First-principles data

[PET-OMat-S (machine-learned potential)] Ti5MoAu2 in P-4m2, tetragonal: incompressibility = 150 GPa
[PET-OMat-S (machine-learned potential)] YPd2AlGa2 in P-3m1, trigonal: E_f = -0.75 eV atom⁻¹
[r2SCAN] CdTlCl in P4/nmm, tetragonal: lattice parameter a = 4.351 Å, c-axis length = 9.409 Å, density = 6.568 g/cc, ⟨dNN⟩ = 3.028 Å, average nearest-neighbor distance around Cd (CN = 4) = 3.076 Å
[r2SCAN+rVV10] YTeBr in Pmmn, orthorhombic: volume per atom = 34.8 Å^3/atom
[PET-OMAD-S (machine-learned potential)] Sr4GeTeI2 in P2/m, monoclinic, [100] axis strained uniaxially by -1.5% (remark: without LO-TO splitting): maximum zone-center phonon frequency (no LO-TO splitting) = 160 cm⁻¹
[DD-r2SCANH] YClBr2 in C2/m, monoclinic: calculated bandgap = 6.96 eV
[HSE06+D3] GaAlS2 in P-6m2: calculated bandgap = 2.34 eV
[HSE06] CoPtNiSi3 in R3m: lowest Γ-point phonon frequency excluding acoustic modes (imaginary reported as negative) = 102.6 cm⁻¹
[PBEsol] Ru3As7P5 in P1, triclinic: calculated bandgap = 0.61 eV
[PBEsol+D3(BJ)] KAgBr2 in P4/nmm, tetragonal: volume per atom = 29.7 Å^3/atom
[r2SCAN] LaAgOSe in P4/nmm, -1% uniaxial strain along [001]: volume per atom = 20.0 Å^3/atom
[AFQMC] CdI2-type germanium diiodide: energy of cohesion = 2.573 eV atom⁻¹; vs experiment: cohesive energy = 2.31 eV per atom (heats of formation)